Computed values

formula  space group  system  functional  remark  result
ordered Hf₀.₅Zr₀.₅O₂  Pc  (C_O + Hᵢ) complex, on the O sublattice with 1 Hf and 2 Zr neighbours, average bond length 2.11 Å, total magnetization 0 μB for q = +3 and 1 μB for q = +2, in a metastable structure at q = +2  r2SCAN + one-dimensional multiphonon theory with HSE06 coupling  it has rearranged away from the named sites; one charge is never the lowest (negative U); from an extrapolated curve; near or past the s-wave limit, so it only shows fast capture; such values missed their lab check badly, and real capture can be far faster  electron-capture cross section of the +3 charge state at 300 K, direct multiphonon process 5.8e-13 cm²
monoclinic ZrO2  P21/c  C on O's site next to F on O's site, charge 0, spin 1/2, on the O site with 4 Zr at a mean 2.21 Å and the O site with 3 Zr at a mean 2.09 Å, about C1 symmetry, nucleus: O with 4 Zr at 2.15 to 2.30 Å, 2.59 Å from the atom with the most spin  HSE06  this charge is never the stable one  smallest-magnitude principal value of the ¹⁷O hyperfine tensor -12.6 MHz; ¹⁷O A-tensor eigenvalue of intermediate magnitude -13.0 MHz; largest-magnitude principal value of the ¹⁷O hyperfine tensor -41.1 MHz; core-polarization contribution to the ¹⁷O isotropic hyperfine coupling constant 7.40 MHz